Calculated properties

bare amorphous InGaZnO4 surface, etch step CH3Cl(g) → CH3 (on 1 O) + Cl (on 2 Zn) (CH3Cl breaking its C-Cl bond), 1.16 nm² surface cell by transition-state theory on r2SCAN+rVV10 (remark: not checked against measurements; one patch of a glass that a learned potential made) -> log10 of the reaction rate per free site (s⁻¹) from the gas at 1 Torr and 600 °C 4.5, lg(k/s⁻¹) at 25 °C, reactant already adsorbed 2.9, lg(k/s⁻¹) at 250 °C, reactant already adsorbed 6.8, lg(k/s⁻¹) at 600 °C, reactant already adsorbed 9.0
tetragonal Hf0.5Zr0.5O2 (P42/nmc), relaxed lattice parameters and positions (zero stress), one Hf16Zr16O64 SQS, no configurational averaging by DFT-PBEsol (remark: not checked against measurements) -> tr(ε_∞)/3 5.39
elementary step CCH2CH2CO* + * → CCHCH2CO* + H* on Ru(0001) by optB88-vdW//rev-vdW-DF2 (remark: not checked against measurements) -> ΔE_rxn (species adsorbed separately) 0.06 eV
single gas-phase pair of neutral He and Nb atoms, lowest state found, impact parameter b = 0, vs. E_cm by scalar-relativistic r2SCAN (remark: not checked against measurements) -> minimum internuclear distance at a collision energy of 1 eV 1.602 Å, minimum internuclear distance at a collision energy of 3 eV 1.400 Å, minimum internuclear distance at a collision energy of 10 eV 1.154 Å, minimum internuclear distance at a collision energy of 30 eV 0.906 Å, minimum internuclear distance at a collision energy of 100 eV 0.641 Å, minimum internuclear distance at a collision energy of 300 eV 0.4423 Å
the reaction Rh(cyclo[CCHCHCHCH])(cod)* → Rh(cod)* + cyclo[CCHCHCHCH]* on Rh(111), cod: 1,5-cyclooctadiene by harmonic transition-state theory on RPBE//rev-vdW-DF2 -> log10(k_f/s⁻¹) at 200 °C 7.6, log10(k_f/s⁻¹) at 300 °C 8.6, log10(k_f/s⁻¹) at 400 °C 9.2, log10 of the backward rate constant in site⁻¹ s⁻¹ at 300 °C and unit coverages 10.8
clean Cu(111), surface Cu atom (bonded to 9 Cu, and to C of the adsorbate; 0.1 Å above the adsorbate-free surface's top heavy atom; one of 3 alike) beside reacted tricarbonyl(1,3-cyclohexadiene)ruthenium (split into C8H8O2Ru (on Cu) and CO (on Cu)), adsorption density 1.14 nm⁻² by r2SCAN ΔSCF on r2SCAN+rVV10 geometries (remark: its lab check passed, but had no case like this; other products may be lower) -> Cu 2p3/2 binding energy (referenced to the Fermi level, calibrated to one measured line) 933.01 eV, Cu 2p3/2 core-level shift with respect to the substrate line 0.21 eV, initial-state term of ΔE_B(Cu 2p3/2) relative to the substrate line 0.28 eV, final-state (screening) contribution to the Cu 2p3/2 binding energy shift from the substrate line -0.07 eV
gas-phase electron–BI2 collision process yielding the BI⁺ fragment ion, a neutral I atom and 2 free electrons by CCSD(T)//ωB97X-D3(BJ) (remark: not checked against measurements) -> thermodynamic threshold energy at 0 K 11.23 eV
MeOH adsorbed on fluorinated bixbyite In2O3(111), with 3.4 bridging F per nm², coverage 0.56 × 10¹⁴ cm⁻², molecular state by ωB97M-V//r2SCAN+rVV10 (remark: not checked against measurements) -> adsorbate binding energy E_b (more negative = stronger binding) -1.29 eV
a-In–Ga–Zn–O with cation ratio In:Ga:Zn = 4:2:3, Zn atom (bonded to 4 O; 4.00 Å from the defect) at an O vacancy holding one H (charge -1; as H on metal; the missing O was bonded to 3 In and 1 Zn; nearest metals In at 1.9 Å, In at 2.2 Å, In at 2.2 Å, In at 2.4 Å and Zn at 2.9 Å) by DFT-r2SCAN (remark: such values missed their lab check; a learned potential made the glass; it may ionize in a larger cell; metals trap two of the electrons, and in HSE06 such forms are almost never as stable as charge +1; the sign means little, as η is near 1) -> ⁶⁷Zn NMR quadrupolar coupling parameter C_Q -17.8 MHz, electric-field-gradient (EFG) asymmetry η 0.93
bare, unpassivated (110) RuAl, surface Ru atom (bonded to 6 Al and 4 Ru, and to Si of the adsorbate; 0.1 Å above the adsorbate-free surface's top heavy atom; one of 2 alike) beside reacted SiCl2 (split into ClSi (on Al and Ru) and Cl (on Al and Ru)), adsorption density 1.00 nm⁻² by r2SCAN ΔSCF on r2SCAN+rVV10 geometries (remark: its lab check passed, but had no case like this; other products may be lower) -> Ru 3d5/2 core-level shift with respect to the substrate line 0.15 eV, initial-state term of ΔE_B(Ru 3d5/2) relative to the substrate line 0.13 eV, final-state (screening) contribution to the Ru 3d5/2 binding energy shift from the substrate line 0.02 eV
PtAl (space group P213), off-center C on Al's site by r2SCAN + defect scattering theory (remark: not checked against measurements; only the initial slope, as a whole at.% may add far less; spin-orbit coupling would change it) -> residual resistivity increase per at.% of defects, dilute limit 47.6 μΩ cm per at.%
a-In–Ga–Zn–O with cation ratio In:Ga:Zn = 1:1:2, O atom (bonded to 2 Ga and 1 Zn at 1.86 to 1.92 Å), pristine structure from quench run 4 by r2SCAN with semicore states (remark: such values missed their lab check; a learned potential made the glass) -> ¹⁷O quadrupolar coupling constant C_Q 3.57 MHz